* quartz (silicon(IV) oxide) in P3_221, no. 154, interstitial H atom adjacent to an O self-interstitial (H_{i}–O_{i}), charge 0, spin 1/2, about C1 symmetry, nucleus: O with 2 Si at 1.64 to 1.68 Å, 2.08 Å from the atom with the most spin: PBEsol on HSE06 geometries ¹⁷O hyperfine coupling (A_xx + A_yy + A_zz)/3 -18.9 MHz, anisotropic ¹⁷O hyperfine coupling constant b (A∥ = a + 2b) -47.6 MHz, ¹⁷O NQCC 4.41 MHz, local spin population from Voronoi analysis 0.280 electrons
* monoclinic hafnium dioxide, oxygen divacancy (VO–VO), charge +1, spin 1/2, on the O site with 4 Hf at a mean 2.20 Å and the O site with 3 Hf at a mean 2.08 Å, about C1 symmetry, nucleus: O with 3 Hf at 2.05 to 2.10 Å, 3.64 Å from the atom with the most spin: DD-PBE0 on HSE06 geometries ¹⁷O hyperfine coupling (A_xx + A_yy + A_zz)/3 -7.29 MHz, anisotropic ¹⁷O hyperfine coupling constant b (A∥ = a + 2b) -2.51 MHz, ¹⁷O NQCC 0.78 MHz, local spin population from Voronoi analysis 0.035 electrons